K2HgSeTe [P21/m] was studied in HISS+SOC, where its theoretical smallest direct gap equals 1.746 eV and its hole mass (harmonic mean over directions) equals 0.413 m_e.
The (100) surface of BaZnOS [Pca21] (9.4 Å film) was studied in HSEsol (remark: doubtful: differences from other cells or methods may come from unequal k-meshes, smearings or other settings), where its theoretical smallest direct gap equals 3.191 eV.
A sheet of HfSSe [C2/m] (2 layers) was studied in mTASK, where its theoretical smallest direct gap equals 1.754 eV.
Within r2SCAN, BaN6 (barium diazide) [P21/m] is found to have a theoretical smallest direct gap of 4.258 eV.
Within HSE06, Hg2Zn3SeTe4 [R3m] is found to have a theoretical smallest direct gap of 0.507 eV.
Within PBEsol, the (0 1 0) surface plane of SrSn2Te3 [C2/m] (20.5 Å thick layer) is found to have a theoretical smallest direct gap of 0.202 eV.
Within HISS, the (0 1 0) surface plane of SiGe [P21/m] (film thickness: 7.8 Å, termination: H) is found to have a theoretical smallest direct gap of 2.088 eV.
CuBiS2 [Fdd2] was studied in HSEsol, where its theoretical smallest direct gap equals 1.370 eV. Experiment gives CuBiS2 (Pnma) a band gap of 1.65 eV (approximate value).
The (0 1 0) surface plane of Ca2SiO4 (calcium orthosilicate) [C2/c] (11.0 Å thick layer) was studied in r2SCAN, where its theoretical smallest direct gap equals 4.264 eV.
BaMgAsF [P4/nmm] was studied in N12-SX, where its theoretical smallest direct gap equals 1.984 eV.
Within GLLB-SC, CdGaAsS [R3m] is found to have a theoretical smallest direct gap of 1.132 eV.
The (11-20) surface plane of Pb2CdSn2S5 [R-3m] (6.1 Å thick layer) was studied in HSE03, where its theoretical smallest direct gap equals 0.416 eV.
The (001) surface of SnN2 [Pa-3] (10.2 Å film) was studied in HSE12s, where its theoretical smallest direct gap equals 1.619 eV.
Within HISS+SOC, the (0 0 1) surface plane of CsLiCu2Br4 [I222] (13.5 Å thick layer) is found to have a theoretical smallest direct gap of 4.497 eV.
Within HSE06, the (1 1 0) surface plane of RbK2H2F [I4/mmm] (11.2 Å thick layer) is found to have a theoretical smallest direct gap of 3.762 eV.
Hg3STe2 [Cmc21] was studied in HISS, where its theoretical smallest direct gap equals 0.409 eV.